{"compound": "CuAu-ordered InAlAs₂", "system": "(110) surface", "method": "DFT (r2SCAN)", "surface energy σ [J/m²]": 0.92}